crystal & symmetry & system & functional & remark & result \\
\hline
monoclinic ZrO2 & P21/c & Al on Zr's site next to Al on Zr's site, in its lowest form at each charge & HSE06 & its two charges lie on unlike sites or axes; not checked against measurements & transition level above the valence band top at a hydrostatic volume change of -1.5% (0/-2) 1.884 eV; transition level above the valence band top at a hydrostatic volume change of +1.5% (0/-2) 1.846 eV; transition level above the valence band top at -2% biaxial strain in the (001) plane (0/-2) 2.036 eV; transition level above the valence band top at +2% biaxial strain in the (001) plane (0/-2) 1.756 eV; transition level above the valence band top at -1% strain under uniaxial stress along [100] (0/-2) 1.899 eV; transition level above the valence band top at +1% strain under uniaxial stress along [100] (0/-2) 1.810 eV \\
β-silicon nitride & - & ($\mathrm{B_{Si}}$–$\mathrm{Al_{Si}}$) defect complex, minimum-energy configuration at every charge state & HSE06 & the supercell may bias an open shell's anisotropy; its two charges lie on unlike sites or axes; not checked against measurements & transition level above the valence band top at a hydrostatic volume change of -1.5% (0/-1) 0.997 eV; transition level above the valence band top at a hydrostatic volume change of +1.5% (0/-1) 1.083 eV; transition level above the valence band top at -2% biaxial strain in the (001) plane (0/-1) 0.619 eV; transition level above the valence band top at +2% biaxial strain in the (001) plane (0/-1) 1.540 eV; transition level above the valence band top at -1% strain under uniaxial stress along [100] in the most favourable orientation (0/-1) 1.025 eV; transition level above the valence band top at +1% strain under uniaxial stress along [100] in the most favourable orientation (0/-1) 1.167 eV \\
GaN (gallium(III) nitride) & - & ($\mathrm{Ca_{Ga}}$–$\mathrm{As_{N}}$) defect complex, minimum-energy configuration at every charge state & HSE06 & its two charges lie on unlike sites or axes; not checked against measurements & transition level above the valence band top at a hydrostatic volume change of -1.5% (+1/0) 0.780 eV; transition level above the valence band top at a hydrostatic volume change of +1.5% (+1/0) 0.756 eV; transition level above the valence band top at -2% biaxial strain in the (001) plane (+1/0) 1.285 eV; transition level above the valence band top at -1% strain under uniaxial stress along [100] in the most favourable orientation (+1/0) 0.930 eV; transition level above the valence band top at +1% strain under uniaxial stress along [100] in the most favourable orientation (+1/0) 0.750 eV \\
sapphire (aluminum oxide) & - & ($\mathrm{Cl_{O}}$–$\mathrm{Cl_{O}}$) defect complex, minimum-energy configuration at every charge state & HSE06 & not checked against measurements & transition level above the valence band top at a hydrostatic volume change of -1.5% (+2/0) 7.179 eV; transition level above the valence band top at a hydrostatic volume change of +1.5% (+2/0) 7.011 eV; transition level above the valence band top at -2% biaxial strain in the (001) plane (+2/0) 7.371 eV; transition level above the valence band top at +2% biaxial strain in the (001) plane (+2/0) 6.577 eV; transition level above the valence band top at -1% strain under uniaxial stress along [100] in the most favourable orientation (+2/0) 7.141 eV; transition level above the valence band top at +1% strain under uniaxial stress along [100] in the most favourable orientation (+2/0) 7.007 eV \\